{"formula": "Ti4V2C3N3", "sg": "P3m1", "case": "neutral C-on-N antisite (site 2 of 3), 48-atom cell, from the pure elements", "xc": "hybrid DFT (HSE06)", "remark": "doubtful: it includes the strain energy of another functional's geometry", "formation energy [eV]": 1.26}
{"formula": "CsAcS2", "sg": "R3m", "case": "(11-20) surface, 8.8 Å film", "xc": "hybrid DFT (HSE06)", "calculated band gap [eV]": 3.21}
{"formula": "Hf3Zr4Sc5Co2Bi4", "sg": "Amm2", "xc": "hybrid DFT (HSE06)", "formation energy [eV/atom]": -0.36}
{"formula": "Ni-Au-Cu compound Ni2AuCu", "sg": "I-4m2", "xc": "BEEF-vdW", "density of states within about 0.2 eV of the Fermi level [states/eV per atom]": 1.238, "mean Fermi velocity [10⁵ m/s]": 2.107, "spin polarisation near the Fermi level [%]": -58.91, "largest spin moment on one atom [μB]": 0.305}
{"formula": "Pd-Zn compound PdZn8", "sg": "I4/mmm", "case": "neutral Zn-site vacancy (next to 2 Pd and 10 Zn), Zn-rich case, periodic cell with 27 atoms", "xc": "hybrid DFT (HSE06)", "remark": "doubtful: it includes the strain energy of another functional's geometry", "formation energy [eV]": 0.26}
{"formula": "Zr-Ti-Ir compound Zr5Ti4Ir4", "sg": "I4/m", "case": "(110) face, 22.4 Å thin film", "xc": "HSE12", "work function [eV]": 3.43}
{"formula": "Ca-Ni-Sn compound CaNi4Sn6", "sg": "I-42m", "xc": "MACE-MPA-0 (machine-learned potential)", "bulk modulus [GPa]": 80}
{"formula": "lanthanum scandium rhodium silicide LaScRhSi2", "sg": "I-4m2", "case": "(100) face, 8.3 Å thin film", "xc": "HISS", "work function [eV]": 3.36}